DFT results

When the band of the rock of CH3 bonded to N (the 2nd highest in wavenumber of 4 such; one mode per cell) at the reacting site after the step O-H* + SiMe2(NMe2)2 → O-SiMe2(NMe2)* + HNMe2 on α-cristobalite SiO2(101) with 4.9 single silanols per nm² (1.6 nm² cell) is calculated with rev-vdW-DF2 (remark: not checked against measurements; the product may have lower forms), the IIR per cell (E ⊥ surface) is 5.5 km/mol.
When the band of the antisymmetric deformation of CH3 bonded to Si (2 modes per cell) at the reacting site after the step SiH3CH3(g) → SiH2CH3* + H* (at the two atoms of one dimer (bare Si and bare Ge)) on Si(001)-2×1 surface without adsorbates (supercell cross-section 2.4 nm²) is calculated with PBEsol (remark: not checked against measurements; the product may have lower forms; rough, from few k-points), the integrated IR absorption intensity per cell, summed over both in-plane polarisations is 36 km/mol.
We ran rev-vdW-DF2 on the band of the scissor of NH2 bonded to Mo (one mode per cell) at the reacting site after the step N-MoCl4* + NH3 → N-MoCl3(NH2)* + HCl (earlier: MoCl5 binds at N-H and loses Cl as HCl; one surface proton had also moved) on β-Si3N4(0001) with 6.0 NH2/nm² and 6.0 NH/nm² (supercell cross-section 1.5 nm²) (remark: not checked against measurements; the product may have lower forms) and found that its IIR per cell (E ⊥ surface) is 18 km/mol.